DFT results

triclinic AlGaCdSe3Te (P1) was studied in r2SCAN, where its formation energy per atom equals -0.77 eV atom⁻¹.
trigonal NbZr2C2N (P-3m1) was studied in PET-OMAD-S (machine-learned potential), where its formation energy per atom equals -1.24 eV atom⁻¹.
orthorhombic CuRh2Pt (Cmmm) was studied in r2SCAN, where its formation energy per atom equals 0.02 eV atom⁻¹.
monoclinic Sn2TeSe5S (Cm) was studied in SCAN (remark: doubtful: it includes the strain energy of another functional's geometry), where its formation energy per atom equals -0.24 eV atom⁻¹.
Within r2SCAN+rVV10, monoclinic Cd2As2O7 (C2/c) is found to have a formation energy per atom of -1.46 eV atom⁻¹.
Within r2SCAN, monoclinic MoBa3S6 (C2/m) is found to have a formation energy per atom of -1.52 eV atom⁻¹.
trigonal SnZnF6 (P312) was studied in r2SCAN+D3(BJ), where its formation energy per atom equals -2.69 eV atom⁻¹.
Within HSE06, hexagonal CuScGe (P-62m) (remark: doubtful: it includes the strain energy of another functional's geometry) is found to have a formation energy per atom of -0.74 eV atom⁻¹.
triclinic ordered MgAs0.5P3.5 (P1) was studied in PBEsol, where its formation energy per atom equals -0.30 eV atom⁻¹.
Within vdW-DF3-opt1, orthorhombic SnGeSTe (Pmn21) is found to have a formation energy per atom of -0.29 eV atom⁻¹.
Within vdW-DF, CaPtGaAl2 (I4mm) is found to have a formation energy per atom of -0.81 eV atom⁻¹.
Within r2SCAN, monoclinic Bi2Ag2RbCs3 (Pm) is found to have a formation energy per atom of -0.43 eV atom⁻¹.
monoclinic AlAsO4 (P2/c) was studied in PBEsol, where its formation energy per atom equals -2.03 eV atom⁻¹. Experiment gives AlAsO4 (P3121) a formation enthalpy of -1431.1 kJ/mol (298.15 K).
Within vdW-DF-cx, trigonal Nb3VC2N2 (P3m1) (remark: doubtful: it includes the strain energy of another functional's geometry) is found to have a formation energy per atom of -0.90 eV atom⁻¹.
Within r2SCAN, tetragonal RhCaSi (P4/nmm) is found to have a formation energy per atom of -0.89 eV atom⁻¹.
Sc4S (R-3m) was studied in r2SCAN+D3(BJ), where its formation energy per atom equals -0.83 eV atom⁻¹.